{"formula": "HfTaV4", "sg": "F-43m, cubic", "xc": "PBE", "net spin moment [μB/atom]": 0.00}
{"formula": "RbTlF3", "sg": "Fm-3m, cubic", "xc": "r2SCAN", "net spin moment [μB/atom]": 0.00}